Computed values

DFT (r2SCAN) gives W2Ge (P4/mmm) a volumetric mass density of 15.76 g cm⁻³ and a density of states at the Fermi energy of 0.30 per eV per atom.

DFT (r2SCAN) gives LiRh3Ga2 (P-3m1) a computed energy gap of 0.00 eV.

DFT (r2SCAN) gives BaTiO3 (C2221) a net magnetic moment μ of 0.00 μB per atom.

DFT (r2SCAN) gives SnB4O7 (tin(II) tetraborate) (P-1) a volume of 13.2 Å³/atom.